Calculations on Cu2Mn (space group I4/mmm) with r²SCAN yield a shear modulus of elasticity of 42 GPa and a Young's modulus of 115 GPa.
Calculations on ZrB6 (space group R-3m) (no spin) with r²SCAN yield a mass per unit volume of 4.35 g/cm3, a cohesive energy of the solid of 6.48 eV per atom and a N(EF) of 0.144 per eV per atom.
With r²SCAN, we obtain for a SnMn2YSi(103) slab (space group I4mm) a surface energy σ of 1.03 J/m^2.
Calculations on CoFeAs (space group P-62m) with r²SCAN yield a volume of 12.5 Å³ per atom.
With r2SCAN+DMFT at 600 K with a fixed double counting, paramagnetic, we obtain for Rh4Co3Zr (space group P4/mmm) (double counting: fixed, bands: r2scan, kelvin: 600) a band gap of the paramagnetic state from DMFT of 0.0 eV, a largest dynamically screened local magnetic moment along a single axis in the paramagnetic phase (DMFT) of 1.27 Bohr magnetons and a largest single-axis instantaneous local moment from dynamical mean-field theory of 1.80 Bohr magnetons.
Calculations on hexagonal MnNiGe (space group P63/mmc) with r²SCAN yield a net magnetization of 0.00 μB per atom.
Calculations on a Fe2NbC2(001) slab (space group P-3m1) with r²SCAN yield an E_vac − EF of 3.88 eV.
Calculations on PdCu2GeO5 (space group P-1) with r²SCAN yield a largest local moment of 0.60 Bohr magnetons and an E(lowest non-FM order) − E(FM) of -39 meV per magnetic atom.
Calculations on Ba3Ta4TcO15 (space group P4/mbm) with HSE06 (remark: the magnetic order is undecided) yield a net magnetization of 0.00 μB per atom.
With r2SCANh, we obtain for Ba3NbBi3O (space group Pnma) a net magnetization of 0.00 μB per atom.
Calculations on Be7C2N2 (space group P-4m2) with r²SCAN yield a net magnetization of 0.00 μB per atom.
With r²SCAN, we obtain for a MoLaN3(001) slab (space group P4mm) a surface energy σ of 1.36 J/m^2.
With r²SCAN, we obtain for WIn2SrTe6 (space group P1) a mass per unit volume of 5.85 g/cm3, a formation energy ΔEcp relative to the most competing phases of 38 meV per atom, a cohesive energy of the solid of 3.46 eV per atom and a N(EF) of 0.04 per eV per atom.
Calculations on Ru7C (space group P3m1) with r²SCAN yield a formation energy from the elements of 0.06 eV per atom.
With r²SCAN, we obtain for NbHfSi2 (space group P4/mbm) a mass per unit volume of 8.34 g/cm3, a formation energy ΔEcp relative to the most competing phases of 128 meV per atom, a cohesive energy of the solid of 6.20 eV per atom and a N(EF) of 0.42 per eV per atom.
With r2SCAN+U, we obtain for PdCu3O4 (space group Fmmm) a calculated minimum direct energy gap of 1.15 eV.